Crystal  Symmetry  Theory  Remark  Formation enthalpy [eV/atom]
CaMgNi2In4  Amm2  N12  doubtful: it includes the strain energy of another functional's geometry  -0.3